At the r2SCAN meta-GGA level, AsCdK3Se [#26] shows a volume of 31.4 Å³/atom.
At the optB86b-vdW level, ordered TlSn0.5Ge0.5I3 [#146] shows a density of 5.47 g/cm³ and an energy above competing phases of 53 meV/atom.
At the r2SCAN meta-GGA level, Cd2O4S2 [#122] shows a mean electron effective mass of 0.39 m_e.
According to r2SCAN meta-GGA, AgBi2Na2 [#38] has a computed band gap of 0.00 eV.
At the DFT (PBEsol) level, AlPt3SiSr [#187] shows a phonon-limited resistivity at 300 K of 17.6 μΩ cm.
According to r2SCAN meta-GGA, LiSbSe2 [#8] has a net magnetic moment of 0.00 μB/atom.
At the r²SCAN+rVV10 level, LiNiScSn [#216] shows a density-of-states mass of the electrons of 5.31 mₑ, an electron mass in the lightest direction of 1.00 mₑ, an electron mass in the heaviest direction of 1.00 mₑ, an electrons' distance to the next band at their edge of 1.55 eV, a density-of-states mass of the holes of 2.25 mₑ and a hole mass in the lightest direction of 0.41 mₑ.
According to r²SCAN, averaged at 300 K, Cs2H5Rh [#123] has a mean hole mass of 8.05 mₑ.
At the r2SCAN meta-GGA level, NaSr4 [#194] shows a formation energy of 0.04 eV/atom.
According to a calculation of effective masses (r²SCAN on HSE06's structure, without spin-orbit coupling), silver(I) selenide [#63] has a mean hole mass of 0.50 mₑ, a density-of-states mass of the electrons of 0.51 mₑ, an electron mass in the lightest direction of 0.23 mₑ, an electron mass in the heaviest direction of 0.56 mₑ, an electrons' distance to the next band at their edge of 0.64 eV and a density-of-states mass of the holes of 0.72 mₑ. As measured, Ag2Se (P212121) has a hole mass of 0.54 m_e and an electron mass of 0.1 m_e (in equilibrium with selenium).
According to r2SCAN meta-GGA, LiMnS2 [Pmmn] has a net magnetic moment of 0.00 μB/atom.
According to r²SCAN+rVV10, Ca2CdP2 [#36] (remark: without LO-TO splitting) has a highest zone-center phonon frequency of 300 cm-1.